Calculated properties

| compound | space group | method | density [g/cm³] |
|---|---|---|---|
| Ni1 O5 Rb1 Sm2 | Pnma | r²SCAN+U | 6.78 |